crystal	symmetry	case	method	remark	result
Ni4Pt4Cu	#139	(110) plane strained biaxially by +3%	rMS-RPBEl	-	electronic DOS in a window of about ±0.2 eV centered on the Fermi energy 1.077 states/eV per atom; spin polarization P close to the Fermi level -46.52 %; largest single-site spin moment (m_max) 0.872 μ_B
NaRuBiSbO6	R3	-1.2% biaxial strain in the (0001) plane	DFT (PBEsol)	-	volume 13.0 Å³ per atom
LaCuAl4Ge2	#166	-	r²SCAN+SOC	-	calculated E_gap 0.00 eV
Ta2MoOs	#225	(111) plane strained biaxially by +4.5%	AM05	-	calculated E_gap 0.00 eV
AuCdSb	#198	-	HSE06 hybrid DFT	-	calculated E_gap 0.00 eV
CoCu2Al4	C2/m	+1% biaxial strain in the (001) plane	r2SCAN meta-GGA	-	electronic DOS in a window of about ±0.2 eV centered on the Fermi energy 0.468 states/eV per atom; E_strain 1.589 meV/atom; average in-plane normal stress (+ tensile, − compressive) 1.708 GPa
Ti2Cr6C4AsP3	#8	-	SevenNet-0 (machine-learned potential)	-	lowest Γ-point phonon frequency excluding acoustic modes (imaginary reported as negative) 80.01 cm^-1
Al3SbO7	#160	in the unit cell of Al3PO7	DFT-LDA	-	average electron effective mass 0.51 m_0
hexagonal WSi2	#180	uniaxially strained by +1.6% along [1-100]	r2SCAN meta-GGA	-	average Poisson strain -0.310 %
Sb3AsSe3	#166	in the unit cell of Sb3AsTe3	SCAN+rVV10	-	electronic DOS in a window of about ±0.4 eV centered on the Fermi energy 0.155 states/eV per atom
ZrTaGaC	#156	-	HSE06 hybrid DFT	-	volume 15.3 Å³ per atom
Hf5TeS3	Cm	-	SCAN	-	calculated E_gap 0.00 eV
C20H12As4S4	C2/c	-	DFT-LDA	doubtful: it includes the strain energy of another functional's geometry	formation energy 0.09 eV atom⁻¹
TiCu3Al8	#21	pressure: 3 GPa	EAM (force field)	doubtful: it relaxed to a cell whose proportions differ from the given one's by over 8%	volume 16.2 Å³ per atom
La2CI2	#164	in the unit cell of Y2CI2	r²SCAN+rVV10	-	calculated direct gap E_g,dir 0.280 eV
Sc3TeS2	#164	-	r²SCAN+D3(BJ)	-	crystal density 4.049 g/cm3; nearest-neighbor distance averaged over all atoms 2.671 Å; unit-cell parameter a 3.762 Å; c 21.86 Å; mean first-shell distance ⟨R⟩ for the Sc site 2.733 Å